- bare α-Al2O3(0001), surface Al atom (bonded to 3 O, and to N of the adsorbate; 0.3 Å above the adsorbate-free surface's top heavy atom; one of 2 alike) beside intact adsorbed SiH(NMe2)3, coverage 0.73 per nm²: r²SCAN+rVV10 shortest bond length Al-O 1.71 Å, longest bond length Al-O 1.73 Å, bond length Al-N (to the adsorbate) 2.02 Å